Computed values

Q: What does PBEsol ΔSCF on r2SCAN+rVV10 geometries give for a C atom (in a molecule with no bond to the surface; bonded to 2 H and 2 C) of intact adsorbed EtCOOH on Si(100)-(2×1), with one OH and one H on each dimer, and every OH on the same side of the row (coverage 0.85 per nm²) (remark: not checked against measurements; the surface is metastable, as it has a lower form; at best metastable, as a reacted form is lower)?
A: The core-level C 1s binding-energy shift (relative to C bonded to 2 H and 2 C in gaseous EtCOOH) is -1.27 eV.

Q: What does r2SCAN ΔSCF on HSE06 geometries give for a C atom (bonded to 4 Si at 1.88 to 1.98 Å; 2.3 Å from the defect's centre; 1.2 Å into the 4H-SiC from the interface at the Si face (0001) of 4H-SiC) at interstitial H (charge -1; 2.5 Å into the 4H-SiC from the interface at the Si face (0001) of 4H-SiC) in a stack of nitrided 4H-SiC/SiO2 stack with (0001) and (000-1) interfaces (remark: atoms' shifts narrowly missed their lab check; one small model of the interface)?
A: The core-level C 1s binding-energy shift (relative to the same atom without the defect) is -0.65 eV.

Q: What does HSE06 ΔSCF on r2SCAN+rVV10 geometries give for a C atom (bonded to 3 H and N; one of 4 alike) of intact adsorbed Zr(NEtMe)4 on hydroxylated (0001) surface of α-Al2O3 with a bridging OH density of 15.3 nm⁻² (coverage 0.73 per nm²) (remark: not checked against measurements)?
A: The core-level C 1s binding-energy shift (relative to C bonded to 3 H and N in gaseous Zr(NEtMe)4, a mean over 4 such atoms) is -1.07 eV.

Q: What does PBEsol ΔSCF on r2SCAN+rVV10 geometries give for a C atom (bonded to H, 2 C and Co; one of 5 alike) of intact adsorbed CoCp(CO)2 on fluorinated m-HfO2(-111) at a coverage of 18.3 F atoms nm⁻² (coverage 0.76 per nm²) (remark: not checked against measurements; the surface is metastable, as it has a lower form; a bond of the surface opens)?
A: The core-level C 1s binding-energy shift (relative to C bonded to H, 2 C and Co in gaseous CoCp(CO)2) is 0.00 eV.

Q: What does PBEsol ΔSCF on r2SCAN+rVV10 geometries give for a C atom (in C5HF6O2; bonded to 3 F and C; one of 2 alike) of reacted hexafluoroacetylacetone (enol) (split into C5HF6O2 (on Ti) and H (on O)) on clean rutile TiO2(110) surface (coverage 0.87 per nm²) (remark: not checked against measurements; other products may be lower)?
A: The core-level C 1s binding-energy shift (relative to C bonded to 3 F and C in gaseous Hhfac, a mean over 2 such atoms) is -1.09 eV.

Task: estimate the r2SCAN ΔSCF on r2SCAN+rVV10 geometries result for a C atom (in C2H6N; bonded to 3 H and N; C-N 1.44 Å; one of 3 alike) of the adsorbed product of the step Hf(NMe2)3* → Hf(NMe2)2* + NMe2* (earlier: Hf(NMe2)4 dissociates at its bond to NMe2) on clean monoclinic ZrO2(-111) surface (coverage 0.75 per nm²) (remark: not checked against measurements; the product may have lower forms).
Answer: core-level C 1s binding-energy shift (relative to C bonded to 3 H and N in gaseous Hf(NMe2)4, a mean over 8 such atoms) -0.72 eV, initial-state part of the C 1s shift (relative to C bonded to 3 H and N in gaseous Hf(NMe2)4, a mean over 8 such atoms) 0.48 eV and final-state (screening) part of the C 1s shift (relative to C bonded to 3 H and N in gaseous Hf(NMe2)4, a mean over 8 such atoms) -1.20 eV

Task: estimate the r2SCAN ΔSCF on r2SCAN+rVV10 geometries result for a C atom (in C2H6N; bonded to 3 H and N; one of 2 alike) of reacted Ta(NMe2)5 (split into C8H24N4Ta (on W) and C2H6N (on W)) on bare W(110) (coverage 0.88 per nm²) (remark: not checked against measurements; other products may be lower).
Answer: core-level C 1s binding-energy shift (relative to C bonded to 3 H and N in gaseous Ta(NMe2)5, after adding the adsorbate-free surface's work function) -0.11 eV and initial-state part of the C 1s shift (relative to C bonded to 3 H and N in gaseous Ta(NMe2)5, after adding the adsorbate-free surface's work function) 2.34 eV

Q: What does PBEsol ΔSCF on r2SCAN+rVV10 geometries give for a C atom (in C3H9O4Si; bonded to 3 H and Si) of the adsorbed product of the step O-SiMe2(OMe)* + O3 → O-SiMe(OMe)(OOOMe)* (earlier: SiMe2(OMe)2 binds at O-H and loses OMe as MeOH) on α-cristobalite SiO2(101) with 4.9 single silanols per nm² (coverage 0.61 per nm²) (remark: not checked against measurements; the product may have lower forms)?
A: The core-level C 1s binding-energy shift (relative to C bonded to 3 H and Si in gaseous SiMe2(OMe)2) is 0.35 eV.

Q: What does PBEsol ΔSCF on r2SCAN+rVV10 geometries give for a C atom (in C6H18N3Sn; bonded to 3 H and N; one of 6 alike) of the adsorbed product of the step O-H* + Sn(NMe2)4 → O-Sn(NMe2)3* + HNMe2 on hydroxylated wurtzite ZnO(10-10) slab with surface densities of 3.0 terminal OH, 3.0 bridging OH and 3.0 H2O per nm² (coverage 0.75 per nm²) (remark: not checked against measurements; the product may have lower forms)?
A: The core-level C 1s binding-energy shift (relative to C bonded to 3 H and N in gaseous Sn(NMe2)4) is -0.81 eV.

Task: estimate the PBEsol ΔSCF on r2SCAN+rVV10 geometries result for a C atom (in C2H5; bonded to 2 H and C, and to Al of the surface) of reacted GaEt3 (split into C4H10Ga (on Al) and C2H5 (on Al)) on clean Al(111) (coverage 0.91 per nm²) (remark: not checked against measurements; other products may be lower).
Answer: core-level C 1s binding-energy shift (relative to C bonded to 2 H, C and Ga in gaseous GaEt3, after adding the adsorbate-free surface's work function) -2.19 eV

Q: What does r2SCAN ΔSCF on r2SCAN+rVV10 geometries give for a C atom (bonded to 3 H and N; C-N 1.45 Å) of intact adsorbed Mo(NMe2)4 on clean Mo(110) (coverage 0.89 per nm²) (remark: not checked against measurements; partly dissociated, with a bond stretched by over 18%; the hole is probably overscreened in this small cell; a charge-transfer final state, so the main line may lie higher)?
A: The core-level C 1s binding-energy shift (relative to C bonded to 3 H and N in gaseous Mo(NMe2)4, after adding the adsorbate-free surface's work function) is 0.50 eV and the final-state (screening) part of the C 1s shift (relative to C bonded to 3 H and N in gaseous Mo(NMe2)4, after adding the adsorbate-free surface's work function) is -1.88 eV.

Q: What does PBEsol ΔSCF on r2SCAN+rVV10 geometries give for a C atom (bonded to 3 H and Ga; C-Ga 2.00 Å; one of 2 alike) of intact adsorbed GaMe3 on AlN(10-10) with 1 ML of NH2 on Al and 1 ML of H on N (1 ML = one per top-layer atom of that element) (coverage 1.08 per nm²) (remark: not checked against measurements)?
A: The core-level C 1s binding-energy shift (relative to C bonded to 3 H and Ga in gaseous GaMe3) is -2.16 eV.

Q: What does RPBE ΔSCF on r2SCAN+rVV10 geometries give for a C atom (in C4FeO4; bonded to O and Fe; one of 2 alike) of reacted Fe(CO)5 (split into C4FeO4 (on Cu) and CO (on Cu)) on clean Cu(111) (coverage 1.14 per nm²) (remark: not checked against measurements; other products may be lower)?
A: The core-level C 1s binding-energy shift (relative to C bonded to O and Fe in gaseous Fe(CO)5, a mean over 5 such atoms, after adding the adsorbate-free surface's work function) is -3.13 eV.

Task: estimate the RPBE ΔSCF on r2SCAN+rVV10 geometries result for a C atom (in C11H10Co2O5; bonded to O and Co, and to 3 Co of the surface; one of 3 alike) of the adsorbed product of the step CCTBA → CO* + C11H10Co2O5* (CCTBA dissociates at its Co-C bond) on clean Co(0001) (coverage 1.19 per nm²) (remark: not checked against measurements; the product may have lower forms).
Answer: core-level C 1s binding-energy shift (relative to C bonded to O and Co in gaseous CCTBA, a mean over 6 such atoms, after adding the adsorbate-free surface's work function) -2.67 eV